Computed values

We ran r²SCAN ΔSCF on r²SCAN+rVV10 geometries on a surface Ru atom (bonded to 3 H and 9 Ru, and to B of the adsorbate; 0.1 Å above the adsorbate-free surface's top heavy atom; one of 3 alike) beside intact adsorbed BH3 on H/Ru(0001) (1 ML, fcc hollow) (adsorbate coverage of 0.99 per nm²) (remark: its lab check passed, but had no case like this; a bond of the surface opens) and found that its binding energy of the Ru 3d5/2 photoemission line (zero at the Fermi level, calibrated using one measured line) is 280.07 eV, its Ru 3d5/2 binding energy shift relative to the substrate peak is 0.08 eV, its initial-state contribution to the Ru 3d5/2 core-level shift relative to the substrate peak is 0.03 eV and its Ru 3d5/2 core-level shift from the substrate line (final-state part only) is 0.05 eV.